DFT results

Compound & Space group & System & Functional & Result \\
\hline
ordered MnS$_{0.5}$Se$_{0.5}$ & R$\bar{3}$m & +4.5% biaxial strain in the (0001) plane & SevenNet-0 (machine-learned potential) & lowest zone-center optical phonon frequency (negative if imaginary) 100.6 cm^-1 \\
Cd$_3$ZnS$_3$Se & Ima2 & - & r2SCAN & relative energy vs. R3m ordering 1.019 meV per atom \\
ruthenium cobalt nickel silicide (RuCoNiSi$_6$) & P3m1 & -0.75% biaxial strain in the (0001) plane & LDA & computed energy gap 0.00 eV \\
MoSeTe & R3m & +2% biaxial strain in the (0001) plane & PBE+D3(BJ) & E$_{strain}$ 9.087 meV per atom; mean biaxial stress (tension positive) 3.389 GPa \\